With r2SCAN+rVV10, we obtain for GdGeKS4 (space group No. 4) (absolute temperature 600 K) a κL of 0.62 W/mK, a κL (isotopically pure) of 0.62 W/mK, a κph with boundary scattering for 100 nm grains of 0.55 W/mK, a phononic thermal diffusivity of 0.38 mm²/s, an isochoric heat capacity Cv of 1.61 MJ/(m³ K) and a heat-capacity-weighted anharmonic linewidth (% of frequency) of 7.1.

With r2SCAN, we obtain for the potassium chromium sulfide KCr5S8 (space group No. 12) (absolute temperature 600 K) a median vg (heat carriers, lowest-κ direction) of 2.0 km/s and a median heat-carrier lifetime in the least thermally conductive direction of 6.6 ps.

Calculations on the titanium tantalum carbide Ti7TaC8 (space group No. 225) (absolute temperature 600 K) with r2SCAN (remark: metallic, and in good metals electrons carry most of the heat; by r2SCAN, their part is 55 W/(m K) at 300 K; the lattice part leaves out scattering by electrons, so may be too high) yield a κL of 12 W/mK, a κL (isotopically pure) of 13 W/mK, a κph with boundary scattering for 100 nm grains of 8.7 W/mK, a phononic thermal diffusivity of 3.4 mm²/s, an isochoric heat capacity Cv of 3.64 MJ/(m³ K) and a heat-capacity-weighted anharmonic linewidth (% of frequency) of 1.2.

Calculations on holes in YWN3 (space group Ama2) with HSE06 with spin–orbit coupling yield a thermopower at 600 K for a doping level of 1e+18 cm⁻³ of 756 μV/K, a thermopower at 600 K for a doping level of 1e+19 cm⁻³ of 558 μV/K, a thermopower at 600 K for a doping level of 1e+20 cm⁻³ of 360 μV/K and a thermopower at 600 K for a doping level of 1e+21 cm⁻³ of 167 μV/K.

Calculations on the nickel rhodium fluoride NiRhF4 (space group No. 2) with r2SCAN+U (remark: without LO-TO splitting) yield a highest optical phonon frequency at Γ of 601 cm-1.

With HSE06 with spin–orbit coupling, we obtain for holes in Ag2CdSiS4 (space group Pmn21) a maximum PF/τ at room temperature of 6.5 ×10¹⁰ W/(m K² s), a maximum PF/τ at 600 K of 18 ×10¹⁰ W/(m K² s) and a maximum PF/τ at 900 K of 27 ×10¹⁰ W/(m K² s).

Calculations on GeO2 (space group No. 5) with r2SCAN yield a static dielectric constant ε0 of 5. Experiment gives GeO2 (phase not stated) a static permittivity of 7.44 (in the basal plane, 298 K, infrared).

Calculations on BaFO6PU (space group No. 14) (absolute temperature 300 K) with r2SCAN yield a phonon frequency below which 50% of the heat is carried of 39 cm-1 and a phonon frequency below which 90% of the heat is carried of 301 cm-1.

Calculations on LiGaGe-type LiSbZn with r2SCAN (remark: signs depend on the cell's orientation) yield a NLO coefficient d33 of -409 pm/V and a NLO coefficient d31 of 42.7 pm/V.

Calculations on the calcium vanadium oxide CaV4O6 (space group No. 11) with r2SCAN+U yield a magnetization M of 0.0 μB per atom.

Calculations on n-type conduction in CaHfO5Si (space group No. 15) with HSE06 with spin–orbit coupling yield a thermopower at 600 K for a doping level of 1e+18 cm⁻³ of -551 μV/K, a thermopower at 600 K for a doping level of 1e+19 cm⁻³ of -357 μV/K, a thermopower at 600 K for a doping level of 1e+20 cm⁻³ of -189 μV/K and a thermopower at 600 K for a doping level of 1e+21 cm⁻³ of -79 μV/K.

Calculations on electrons in MgSeO4 (space group Cmcm) with HSE06 with spin–orbit coupling yield a thermopower at 900 K for a doping level of 1e+18 cm⁻³ of -550 μV/K, a thermopower at 900 K for a doping level of 1e+19 cm⁻³ of -353 μV/K and a thermopower at 900 K for a doping level of 1e+20 cm⁻³ of -169 μV/K.